DFT results

[HSE06 hybrid DFT] ordered Hf0.5Zr0.5O2 (Pc, no. 7), Si-O pair (Si_{Hf}–O_{i}), polar orthorhombic phase, Hf and Zr in alternate (001) planes, charge -1, spin 1/2, about C1 symmetry, nucleus: Zr with 8 O at 2.10 to 2.39 Å, 2.14 Å from the atom with the most spin (remark: this charge is never the stable one; the isotropic part is numerically unsure by about 3 MHz; the isotropic part lacks core polarization): ⁹¹Zr principal hyperfine coupling constant of smallest magnitude = 11.2 MHz, ⁹¹Zr hyperfine interaction tensor eigenvalue of second-largest magnitude = 12.1 MHz, largest-magnitude principal value of the ⁹¹Zr hyperfine tensor = 12.9 MHz
[HSE06 hybrid DFT] monoclinic zirconia, Sc-Y pair (ScZr–YZr), charge -1, spin 1/2, about C1 symmetry, nucleus: Zr with 7 O at 2.06 to 2.29 Å, 4.88 Å from the atom with the most spin (remark: this charge is never the stable one; the isotropic part is numerically unsure by about 3 MHz; the isotropic part lacks core polarization): ⁹¹Zr principal hyperfine coupling constant of smallest magnitude = -0.44 MHz, ⁹¹Zr hyperfine interaction tensor eigenvalue of second-largest magnitude = -0.47 MHz, largest-magnitude principal value of the ⁹¹Zr hyperfine tensor = -1.82 MHz
[HSE06 hybrid DFT] C (Fd-3m), Zr on C's site, charge -1, spin 1/2, about D2d symmetry, nucleus: Zr with 12 C at 1.93 to 2.60 Å, part of the defect and with the most spin (remark: hardly checked against measurements for such a metal; much of the isotropic part may be the PAW potential's error; the isotropic part is numerically unsure by about 3 MHz; the orbital term is left out, and may be large; the isotropic part lacks core polarization): ⁹¹Zr principal hyperfine coupling constant of smallest magnitude = 35.5 MHz, ⁹¹Zr hyperfine interaction tensor eigenvalue of second-largest magnitude = 35.5 MHz, largest-magnitude principal value of the ⁹¹Zr hyperfine tensor = 80.1 MHz